## 4H-SiC, Cl substitutional on C adjacent to an Al substitutional on Si, 4H polytype, charge +1, spin 1/2, on the hexagonal site of C and the hexagonal site of Si, about Cs symmetry, nucleus: C with 4 Si at 1.86 to 1.90 Å, 4.37 Å from the atom with the most spin, mean of 2 alike
DFT-HSE06 results
A(¹³C) principal value (smallest in magnitude): 22.3 MHz
principal ¹³C hyperfine coupling constant of intermediate magnitude: 22.4 MHz
¹³C hyperfine tensor eigenvalue with the largest absolute value: 25.7 MHz
core-polarization contribution to the ¹³C isotropic hyperfine coupling constant: -0.51 MHz

## cubic diamond (C), Be substitutional adjacent to an As substitutional, charge 0, spin 1/2, about C3v symmetry, nucleus: C with 4 C at 1.52 to 1.55 Å, 2.71 Å from the atom with the most spin, mean of 3 alike
DFT-HSE06 results
A(¹³C) principal value (smallest in magnitude): 6.06 MHz
principal ¹³C hyperfine coupling constant of intermediate magnitude: 6.15 MHz
¹³C hyperfine tensor eigenvalue with the largest absolute value: 12.3 MHz
core-polarization contribution to the ¹³C isotropic hyperfine coupling constant: -1.94 MHz